First-principles data

PBE+D3(BJ) run on Na2BaSnO4 [P-6m2], on the lattice of Na2PbSnO4 finished: density of states within about 0.2 eV of the Fermi level = 0.114 states/eV per atom
BLYP run on tetragonal WMoO6 [#123] (remark: doubtful) finished: density of states within about 0.2 eV of the Fermi level = 0.098 states/eV per atom
DFT-PBEsol run on Ru2CuAl [Pmn21], +3% biaxial strain in the (001) plane finished: density of states within about 0.2 eV of the Fermi level = 0.937 states/eV per atom, energy relative to the unstrained cell = 24.30 meV/atom, mean in-plane stress, positive in tension = 10.12 GPa
DFT-r2SCAN run on monoclinic Sn4S2SeTe [#6], lattice fixed to that of Ge4S2SeTe (remark: doubtful) finished: density of states within about 0.2 eV of the Fermi level = 0.054 states/eV per atom
vdW-DF-cx run on hexagonal Mn2PI [#187] (remark: not the ground state) finished: density of states within about 0.2 eV of the Fermi level = 0.912 states/eV per atom, mean Fermi velocity = 2.889 10⁵ m/s, spin polarisation near the Fermi level = -32.23 %, largest spin moment on one atom = 2.954 μB
DFT-PBEsol run on α-Sn [Fd-3m] finished: density of states within about 0.2 eV of the Fermi level = 0.098 states/eV per atom
PBE+D3(BJ) run on hexagonal ScNbSe4 [#187] finished: density of states within about 0.2 eV of the Fermi level = 1.023 states/eV per atom
DFT-r2SCAN run on IrPtSi2 [Pmm2] finished: density of states within about 0.2 eV of the Fermi level = 0.332 states/eV per atom, mean Fermi velocity = 5.626 10⁵ m/s
r2SCAN+rVV10 run on tetragonal CdSnS2 [#129], at a pressure of 2 GPa finished: density of states within about 0.2 eV of the Fermi level = 0.119 states/eV per atom
DFT (LDA) run on cubic Nb [#229] finished: density of states within about 0.2 eV of the Fermi level = 1.472 states/eV per atom, mean Fermi velocity = 5.762 10⁵ m/s
DFT-PBE run on orthorhombic NiP [#63] finished: density of states within about 0.2 eV of the Fermi level = 0.428 states/eV per atom, mean Fermi velocity = 6.391 10⁵ m/s
DFT-PBEsol run on PbSi2C2Sn [Imm2], at 3 GPa finished: density of states within about 0.2 eV of the Fermi level = 0.169 states/eV per atom
DFT-PBE run on half-Heusler MgNiBi [F-43m], at 3 GPa finished: density of states within about 0.2 eV of the Fermi level = 0.481 states/eV per atom, mean Fermi velocity = 6.766 10⁵ m/s
DFT-PBEsol run on orthorhombic CoPtFe2 [#47] finished: density of states within about 0.2 eV of the Fermi level = 1.083 states/eV per atom, mean Fermi velocity = 2.882 10⁵ m/s, spin polarisation near the Fermi level = -53.32 %, largest spin moment on one atom = 2.654 μB, Drude plasma energy (mean over directions) = 5.899 eV, resistivity times mean free path, ρλ (mean over directions) = 6.939 10⁻¹⁶ Ω m²
DFT-r2SCAN run on cubic LiCd [#221], at a pressure of 1 GPa finished: density of states within about 0.2 eV of the Fermi level = 0.295 states/eV per atom, mean Fermi velocity = 12.04 10⁵ m/s, shear modulus (Hill average) = 20.89 GPa, Young's modulus (Hill average) = 52.89 GPa, elastic constant C11 = 47.52 GPa, elastic constant C12 = 32.78 GPa
DFT-r2SCAN run on tetragonal Sr2HfRuO6 [#87], lattice fixed to that of Sr2TiRuO6 finished: density of states within about 0.2 eV of the Fermi level = 0.240 states/eV per atom, spin polarisation near the Fermi level = -100 %, largest spin moment on one atom = 1.431 μB